Simulation summary

Bis(ethylcyclopentadienyl)ruthenium adsorbed on a full inhibitor layer of benzenethiol (bound by PhSH → C6H5S* + ½ H2; 1.9 per nm²), less one molecule per cell, on clean Ru(0001) (1.57 nm² cell, gas at 10 Pa) was studied in transition-state theory on optB88-vdW//r2SCAN+rVV10 (remark: not checked against measurements; the inhibitors move aside, over an unknown barrier; with estimated vibrations), where its log10(θ) at adsorption-desorption equilibrium for the intact molecule, 250 °C, reactions ignored equals 0.0.

(cyclopentadienyl)tris(dimethylamido)hafnium adsorbed on a full inhibitor layer of isopropanol (bound by iPrOH → C3H7O* + ½ H2; 3.4 per nm²), less one molecule per cell, on clean Cu(111) (1.48 nm² cell, gas at 10 Pa) was studied in transition-state theory on r2SCAN+rVV10 (remark: not checked against measurements; with estimated vibrations), where its log10(θ) at adsorption-desorption equilibrium for the intact molecule, 250 °C, reactions ignored equals -5.5.

Within transition-state theory on optB88-vdW//r2SCAN+rVV10, tricarbonyl(trimethylenemethane)ruthenium adsorbed on a full inhibitor layer of (dimethylamino)dimethyl(3,3,3-trifluoropropyl)silane (bound by SiMe2(C2H4CF3)(NMe2) + H* → SiC5H10F3* + C2H7N; 2.1 per nm²), less one molecule per cell, on amorphous SiO2 with 4.1 OH per 100 Å² of surface (1.45 nm² cell, gas at 10 Pa) (remark: not checked against measurements; one patch of a glass that a learned potential made; the slab has a lower form; with estimated vibrations) is found to have a log10(θ) at adsorption-desorption equilibrium for the intact molecule, 250 °C, reactions ignored of -5.5.

Bis(ethylcyclopentadienyl)ruthenium adsorbed on bare a-HfO2 (1.19 nm² cell, gas at 10 Pa) was studied in transition-state theory on rev-vdW-DF2//r2SCAN+rVV10 (remark: this method missed its lab check on desorption; crowded by its periodic images; one patch of a glass that a learned potential made), where its log10(θ) at adsorption-desorption equilibrium for the intact molecule, 250 °C, reactions ignored equals -2.5.

Within transition-state theory on rev-vdW-DF2//r2SCAN+rVV10, methoxo(methyl)bis(methylcyclopentadienyl)hafnium adsorbed on a full inhibitor layer of aniline (bound by aniline → C6H6N* + ½ H2; 2.7 per nm²), less one molecule per cell, on clean W(110) (1.48 nm² cell, gas at 10 Pa) (remark: not checked against measurements; with estimated vibrations) is found to have a log10(θ) at adsorption-desorption equilibrium for the intact molecule, 250 °C, reactions ignored of -6.0.

Within transition-state theory on optB88-vdW//r2SCAN+rVV10, (cyclopentadienyl)tris(dimethylamido)hafnium adsorbed on Si(100)-(2×1):Cl with one Cl per dimer atom (1.18 nm² cell, gas at 10 Pa) (remark: not checked against measurements; an electron probably moves on adsorption) is found to have a log10(θ) at adsorption-desorption equilibrium for the intact molecule, 250 °C, reactions ignored of -7.9.

MoCl5 adsorbed on a full inhibitor layer of butylphosphonic acid (bound by BuPO3H2 → PC4H10O3* + H*; 2.8 per nm²), less one molecule per cell, on native oxide of Co metal (wurtzite CoO(0001) model, 5.7 bridging OH groups per nm²) (1.40 nm² cell, gas at 10 Pa) was studied in transition-state theory on rev-vdW-DF2//r2SCAN+rVV10 (remark: not checked against measurements; its electronic state is in doubt; this method nearly closes the oxide's gap; with estimated vibrations), where its log10(θ) at adsorption-desorption equilibrium for the intact molecule, 400 °C, reactions ignored equals -1.9.

H2 adsorbed on a full inhibitor layer of butyltrihydroxysilane (bound by Si(nBu)(OH)3 + NH2* → SiC4H11O3* + NH3; 3.4 per nm²) on amorphous Si3N4 with 4.3×10¹⁴ cm⁻² NH2 and 4.3×10¹⁴ cm⁻² NH (1.16 nm² cell, gas at 10 Pa) was studied in transition-state theory on ωB97M-V//r2SCAN+rVV10 (remark: r2SCAN+rVV10 missed its lab check on layers' densities and losses; one patch of a glass that a learned potential made; the slab has a lower form), where its log10(θ) at adsorption-desorption equilibrium for the intact molecule, 250 °C, reactions ignored equals -8.5.

Tricarbonyl(trimethylenemethane)ruthenium adsorbed on a full inhibitor layer of (dimethylamino)trimethylsilane (bound by SiMe3(NMe2) → SiC3H9* + C2H6N*; 1.1 per nm²), less one molecule per cell, on molybdenum (110) surface with an ordered (2×1) oxygen adlayer in three-fold hollows at half-monolayer coverage (1.82 nm² cell, gas at 10 Pa) was studied in transition-state theory on rev-vdW-DF2//r2SCAN+rVV10 (remark: not checked against measurements; with estimated vibrations), where its log10(θ) at adsorption-desorption equilibrium for the intact molecule, 250 °C, reactions ignored equals -8.2.

Within transition-state theory on rev-vdW-DF2//r2SCAN+rVV10, (benzene)(1,3-cyclohexadiene)ruthenium adsorbed on TiN(111) with a full monolayer of O at the next-layer N lattice sites and 1/3 ML H bonded to O (0.93 nm² cell, gas at 10 Pa) (remark: not checked against measurements) is found to have a log10(θ) at adsorption-desorption equilibrium for the intact molecule, 250 °C, reactions ignored of -6.6.

Within transition-state theory on rev-vdW-DF2//r2SCAN+rVV10, (cyclopentadienyl)tris(dimethylamido)hafnium adsorbed on bare WC(0001), ending in W (0.88 nm² cell, gas at 10 Pa) (remark: not checked against measurements) is found to have a log10(θ) at adsorption-desorption equilibrium for the intact molecule, 250 °C, reactions ignored of 0.0.

Tricarbonyl(trimethylenemethane)ruthenium adsorbed on a full inhibitor layer of acetic acid (bound by AcOH → C2H3O2* + ½ H2; 7.2 per nm²) on bare Pt(111) (1.67 nm² cell, gas at 10 Pa) was studied in transition-state theory on rev-vdW-DF2//r2SCAN+rVV10 (remark: not checked against measurements; with estimated vibrations), where its log10(θ) at adsorption-desorption equilibrium for the intact molecule, 250 °C, reactions ignored equals -11.8.

H2 adsorbed on hydroxylated monoclinic ZrO2(-111), with 4.5 bridging OH per nm², carrying the product of Ru(C6H6)(chd) → Ru(C6H6)* + chd (1.33 nm² cell, gas at 10 Pa) was studied in transition-state theory on rev-vdW-DF2//r2SCAN+rVV10 (remark: not checked against measurements), where its log10(θ) at adsorption-desorption equilibrium for the intact molecule, 250 °C, reactions ignored equals -8.5.

Tetrakis(dimethylamido)hafnium adsorbed on a full inhibitor layer of (dimethylamino)trimethylsilane (bound by SiMe3(NMe2) + H* → SiC3H9* + C2H7N; 2.5 per nm²) on a-Si2N2O with mixed termination (1.7 NH2 + 3.4 OH + 3.4 NH per nm²) (1.18 nm² cell, gas at 10 Pa) was studied in transition-state theory on HSE06-D3(BJ)//r2SCAN+rVV10 (remark: not checked against measurements; one patch of a glass that a learned potential made; the slab has a lower form; with estimated vibrations), where its log10(θ) at adsorption-desorption equilibrium for the intact molecule, 250 °C, reactions ignored equals -9.3.

(cyclopentadienyl)tris(dimethylamido)hafnium adsorbed on bare TaN(100) (cubic, distorted) (1.54 nm² cell, gas at 10 Pa) was studied in transition-state theory on rev-vdW-DF2//r2SCAN+rVV10 (remark: not checked against measurements; a structure isn't fully relaxed; includes a rearrangement of the surface; its electronic state is in doubt; the ideal slab's distortion is peculiar to this cell), where its log10(θ) at adsorption-desorption equilibrium for the intact molecule, 250 °C, reactions ignored equals 0.0.

Within transition-state theory on rev-vdW-DF2//r2SCAN+rVV10, MoCl5 adsorbed on Co(0001) with 1 ML of H in fcc hollow sites (0.84 nm² cell, gas at 10 Pa) (remark: not checked against measurements; a structure isn't fully relaxed; another reaction may be faster; the adsorbed molecule has a nearly broken bond) is found to have a log10(θ) at adsorption-desorption equilibrium for the intact molecule, 250 °C, reactions ignored of -10.3.